Calculated properties

the reaction Ru(C6H6)(chd)* → Ru(C6H6)* + chd* on Ru/Si-terminated CsCl-type RuSi(110) (chd: 1,3-cyclohexadiene) was studied in r2SCAN+rVV10//rev-vdW-DF2 (remark: the same calculation in rev-vdW-DF2 missed its lab check; only an estimate, as no saddle converged), where its activation barrier from the adsorbed reactant equals 3.23 eV and its energy of the transition state relative to the gas-phase reactant equals 2.23 eV.
Within optB88-vdW//rev-vdW-DF2, Si3H8(a) → SiH3SiHSiH3(a) + H(a) on the Si-terminated (10-12) face of NbSi2 (remark: the same calculation in rev-vdW-DF2 missed its lab check; it probably has a faster way to split) is found to have an activation barrier from the adsorbed reactant of 0.23 eV and an energy of the transition state relative to the gas-phase reactant of -0.89 eV.